Crystal & Symmetry & Theory & Remark & ΔE_f [eV/atom] & measured \\
\hline
trigonal Li2AgF3 (lithium silver fluoride) & P-3m1 & GGA-PBE & doubtful: it includes the strain energy of another functional's geometry & -2.27 & - \\
ZnSiP2 & R3m & GGA-PBEsol & - & -0.19 & ZnSiP2 (I-42d): formation enthalpy -123.9 kJ/mol \\